Computed values

hexagonal Hf3Ru3As2P (No. 174); PBE (remark: doubtful: it includes the strain energy of another functional's geometry); E_f: -0.87 eV/atom
orthorhombic CdCoF4 (No. 65); PBEsol; E_f: -1.87 eV/atom
trigonal ScAlN2 (No. 164); WC (remark: doubtful: it includes the strain energy of another functional's geometry); E_f: -1.63 eV/atom
3C-silicon carbide (No. 216); revTPSS; E_f: -0.37 eV/atom [experiment: formation enthalpy -65.3 kJ/mol (cubic, beta, 298.15 K)]